First-principles data

Within DD-PBE0 on HSE06 geometries, substitutional Au neighboring the H interstitial in Si (charge +1, spin 1/2, about C1 symmetry, nucleus: Si with 3 Si at 2.33 to 2.36 Å and 1 Au at 2.49 Å, with the most spin) (remark: the isotropic part lacks core polarization) is found to have an isotropic part of the ²⁹Si hyperfine tensor of -84.0 MHz and an A_dip(²⁹Si) (A∥ = A_iso + 2A_dip) of -29.0 MHz.